Calculated properties

compound & case & theory & remark & preferred charge state in the p-type limit (Fermi level at the Si$_{0.75}$Ge$_{0.25}$ VBM) [e] & most stable defect charge when the Fermi energy is at the bottom of the Si$_{0.75}$Ge$_{0.25}$ conduction band [e] \\
\hline
a Si vacancy near the interface of HfO2/SiO2 on Si0.75Ge0.25(001) strained to Si & 1.7 Å into the Si0.75Ge0.25 from interface 1, the upper (001) face of Si0.75Ge0.25 against SiO2, at a site bonded to 1 Ge + 3 Si & HISS & one site in one model; shallow levels aren't counted; a nearby site is lower; a lower state of another sort isn't counted; includes a wider rearrangement of the stack & 0.00 & -4 \\
interstitial H near the interface of SiO2 on Si0.75Ge0.25(001) strained to Si & 3.9 Å into the Si0.75Ge0.25 from interface 2, bonded to 2 Si at charge +1, bonded to 1 Si at charge -1 & TASK & one site in one model; shallow levels aren't counted & 1 & -1 \\